Simulation summary

| Compound | Functional | Remark | Thermochemical threshold energy at 0 K [eV] |
|---|---|---|---|
| gas-phase ion-pair formation e⁻ + Cu(OtBu) → Cu⁻ + OtBu⁺ (rearranged) + e⁻ | r2SCAN-D4//ωB97X-D3(BJ) | not checked against measurements | 7.34 |
| the gas-phase dissociative electron attachment e⁻ + TeS → Te + S⁻ | ωB97M-V//ωB97X-D3(BJ) | not checked against measurements | 1.04 |
| gas-phase dissociative ionization e⁻ + SiF2(OMe) → SiF2 + OCH3⁺ (rearranged) + 2 e⁻ | PBE0-D3(BJ)//ωB97X-D3(BJ) | not checked against measurements | 10.20 |
| the gas-phase ion-pair formation e⁻ + Nb(NEt2) → Nb⁻ + NEt2⁺ (rearranged) + e⁻ | CCSD(T)//ωB97X-D3(BJ) | not checked against measurements; an atom's spin-orbit lowering may be too small | 7.81 |
| dissociative electron attachment to gas-phase AsH2Br yielding H⁻ and AsHBr | CCSD(T)//ωB97X-D3(BJ) | not checked against measurements | 2.21 |
| the gas-phase dissociative ionization e⁻ + POF3 → PF3⁺ + O + 2 e⁻ | PBE0-D3(BJ)//ωB97X-D3(BJ) | not checked against measurements | 16.66 |
| the gas-phase ion-pair formation e⁻ + BCl(NEt2) → B(NEt2)⁺ + Cl⁻ + e⁻ | PBE0-D3(BJ)//ωB97X-D3(BJ) | not checked against measurements | 8.14 |
| gas-phase dissociative electron attachment e⁻ + furan → C4H3O⁻ (SMILES [c]1ccoc1) + H | r2SCAN-D4//ωB97X-D3(BJ) | not checked against measurements | 3.48 |